Task: estimate the r2SCAN result for Zn3H2Cl4 [Fdd2].
Answer: maximum longitudinal piezoelectric stress coefficient 0.03 C m⁻², hydrostatic piezoelectric charge coefficient 0.4 pC/N, max. k_t² 0.1 %, minimum principal converse piezoelectric coefficient d with the field along the polar axis -1.8 pC/N, highest piezoelectric coupling k² for thickness-shear vibration 0.4 % and maximum e31,f 0.06 C m⁻²